Simulation summary

Calculations on ScIrB4 [Cmmm] with DFT-r2SCAN yield a magnetization M of 0.00 Bohr magnetons per atom.
Calculations on Th2Os [P6/mmm] with r²SCAN+rVV10 yield a magnetization M of 0.00 Bohr magnetons per atom.
With VASP (mBJ), we obtain for GaIn3As3Sb (strain: +1%) a bimolecular radiative recombination coefficient B of 0.109 10⁻¹⁰ cm³/s, a log10 of the direct eeh Auger coefficient of -25.93 cm⁶/s and a lower of the Γ–X and Γ–L valley separations of 0.562 eV.
With DFT-r2SCAN, we obtain for ThTa9 [P4/nmm] a calculated band gap Eg of 0.00 eV.
Calculations on Y2In [P63/mmc] with DFT-PBE yield a formation energy of -0.40 eV atom⁻¹.
With DFT-PBE, we obtain for the (001) surface of ThRu2Si2 [I4/mmm] (another cut) a WF of 2.49 eV.
With optB86b-vdW, we obtain for ThOI2 [R3m] a calculated Eg^dir of 1.46 eV.
Calculations on LaNbO4 (lanthanum niobate) [I4_1/amd] with DFT-r2SCAN yield a formation energy of -3.35 eV atom⁻¹.
With r²SCAN+rVV10, we obtain for CdSb2Te4 [R-3m] a formation energy of -0.22 eV atom⁻¹.
With DFT-r2SCAN, we obtain for Ti2NiSn [P-4m2] (remark: the magnetic order is undecided) a highest magnetic moment on any atom of 0.89 Bohr magnetons, a net magnetization of 0.07 T and a modulus of the electron spin polarization P(EF) of 39 %.
Calculations on GaAs:Be ([Be] = 10^18.45 cm⁻³, growth temperature 830 °C, anion share 0.33) with our DFT code (r²SCAN) (remark: an upper limit) yield a common logarithm of the compensating charge per cubic centimetre of 12.
Calculations on PbTi2O6 [P-31m] with r²SCAN+rVV10 yield a magnetization M of 0.00 Bohr magnetons per atom.
Calculations on BAs grown at 900 °C with anion share 0.33, incorporating 15% BP and 10^18.82 beryllium atoms per cm³ with HSE (25% exact exchange, 33% in cubic BN) defect energies in mass action yield a log₁₀ of the valence-band hole concentration in cm⁻³ of 18.82, a log₁₀(solubility/cm⁻³) of 18.96 and a dopant supersaturation of -0.0635 eV.
With DFT-PBE, we obtain for CsSrY2Te4 [R-3m] a magnetization M of 0.00 Bohr magnetons per atom.
With DFT-HSE06, we obtain for CuThNSe [R-3m] a calculated band gap Eg of 1.80 eV.
With DFT-r2SCAN, we obtain for AlAsO4 (aluminum arsenate) [Pnma] a crystal density of 4.34 g/cc and a cohesive energy Ec of 5.12 eV atom⁻¹. Measurements on AlAsO4 (alarsite, P3121) find a density of 3.32 g/cm³.